Simulation summary

DFT-LDA gives ordered Al0.5Ga0.5 (Cm) (remark: doubtful: the cell and its end members may not have kept one structure) a mixing energy relative to Ga and Al in the R-3m structure of -24.63 meV atom⁻¹.